DFT results

When the tetragonal ZrCuSiP (100) surface (P4/nmm) (film 3.6 angstroms in thickness) is calculated with DFT (PBEsol), the density of states within about 0.2 eV of the Fermi energy is 0.410 states/eV per atom.
We ran DFT (LDA) on a (001)-oriented film of nickel monosilicide (t ≈ 14 Å, outermost Ni atoms replaced with Co) and found that its density of states within about 0.2 eV of the Fermi energy is 0.307 states/eV per atom.
When the rutile vanadium dioxide (100) surface (film 11.3 angstroms in thickness) is calculated with DFT (PBEsol), the density of states within about 0.2 eV of the Fermi energy is 0.471 states/eV per atom, the DOS spin polarization near EF is 81.13 % and the maximum local spin moment is 0.915 μB.
We ran DFT (PBE) on hexagonal titanium monosilicide (P6₃/mmc) (remark: doubtful) and found that its density of states within about 0.2 eV of the Fermi energy is 0.499 states/eV per atom.
We ran DFT (PBEsol) on the orthorhombic Ni₂SiGe (010) surface (Pmc2₁) (film 16.9 angstroms in thickness) and found that its density of states within about 0.2 eV of the Fermi energy is 0.438 states/eV per atom.
We ran PW91 on the tetragonal Y-Ag compound YAg₂ (100) surface (I4/mmm) (film 3.6 angstroms in thickness) and found that its density of states within about 0.2 eV of the Fermi energy is 0.901 states/eV per atom.
We ran rev-vdW-DF2 on monoclinic Hf₃SSe₃Te₂ (Cm) and found that its density of states within about 0.2 eV of the Fermi energy is 0.159 states/eV per atom.
When the (010) surface of CoNiGeSi (Pmc21) (11.6 Å film) is calculated with DFT (PBE), the density of states within about 0.2 eV of the Fermi energy is 0.370 states/eV per atom.
When a 2D form of trigonal ferrous iodide (P3̄m1) (4L) is calculated with DFT (r2SCAN) (remark: not the ground state), the density of states within about 0.2 eV of the Fermi energy is 0.890 states/eV per atom, the DOS spin polarization near EF is -100 % and the maximum local spin moment is 3.505 μB.
When the orthorhombic Pt-Pb compound PtPb₄ (001) surface (Ccce) (film 6.7 angstroms in thickness) is calculated with DFT (PBEsol), the density of states within about 0.2 eV of the Fermi energy is 0.593 states/eV per atom.
We ran DFT (PBEsol) on the (111) surface of L12 Fe3Pt (Pm-3m) (4.2 Å film) and found that its density of states within about 0.2 eV of the Fermi energy is 1.251 states/eV per atom, its DOS spin polarization near EF is -59.82 % and its maximum local spin moment is 2.795 μB.
When the trigonal platinum chromium antimonide PtCrSb₂ (101̄0) surface (P3̄m1) (film 3.6 angstroms in thickness) is calculated with DFT (PBE), the density of states within about 0.2 eV of the Fermi energy is 0.573 states/eV per atom, the DOS spin polarization near EF is 41.25 % and the maximum local spin moment is 4.199 μB.
We ran PBE+D3(BJ) on the (110) surface of Ba3Sr (Fm-3m) (10.3 Å film) and found that its density of states within about 0.2 eV of the Fermi energy is 1.353 states/eV per atom.
We ran DFT (PBEsol) on rhombohedral Ni-Al compound NiAl₆ (R3̄m) and found that its density of states within about 0.2 eV of the Fermi energy is 0.394 states/eV per atom.
We ran DFT (PBE) on the (110) surface of Ti2GaAl (Pmmm) (9.2 Å film) and found that its density of states within about 0.2 eV of the Fermi energy is 1.103 states/eV per atom.
When orthorhombic palladium nickel silicide PdNiSi₂ (Pmn2₁) is calculated with DFT (r2SCAN), the density of states within about 0.2 eV of the Fermi energy is 0.286 states/eV per atom.
When the orthorhombic vanadium niobium oxide VNbO₄ (100) surface (Imm2) (film 7.9 angstroms in thickness) is calculated with RPBE, the density of states within about 0.2 eV of the Fermi energy is 0.212 states/eV per atom, the DOS spin polarization near EF is 99.52 % and the maximum local spin moment is 1.707 μB.
We ran vdW-DF-cx on the rhombohedral nickel trialuminide (112̄0) surface (R3̄m) (film 7.0 angstroms in thickness) and found that its density of states within about 0.2 eV of the Fermi energy is 0.506 states/eV per atom.
When the orthorhombic titanium niobium oxide TiNbO₄ (100) surface (Cmmm) (film 13.2 angstroms in thickness) is calculated with optB86b-vdW+U, the density of states within about 0.2 eV of the Fermi energy is 0.396 states/eV per atom.
When the (110) surface of Co2Al5 (C2/m) (10.4 Å film) is calculated with DFT (PBE), the density of states within about 0.2 eV of the Fermi energy is 0.603 states/eV per atom.
When the (110) surface of Pd (Fm-3m) (4.2 Å film) is calculated with DFT (PBEsol), the density of states within about 0.2 eV of the Fermi energy is 2.748 states/eV per atom.
When the (0001) surface of hexagonal Mn3Ga (P63/mmc) (6.3 Å film) is calculated with DFT (PBE) (remark: not the ground state; doubtful: the cells may be in different spin or electronic states, so their differences needn't come from the stated change), the density of states within about 0.2 eV of the Fermi energy is 1.017 states/eV per atom, the DOS spin polarization near EF is -47.36 % and the maximum local spin moment is 2.587 μB.
When the (110) surface of CoAuCuIn (F-43m) (4.3 Å film) is calculated with DFT (LDA), the density of states within about 0.2 eV of the Fermi energy is 1.133 states/eV per atom.
We ran DFT (PBE) on a (001)-oriented film of iron (t ≈ 10 Å, outermost Fe atoms replaced with Ru) and found that its density of states within about 0.2 eV of the Fermi energy is 0.984 states/eV per atom, its DOS spin polarization near EF is 22.17 % and its maximum local spin moment is 2.492 μB.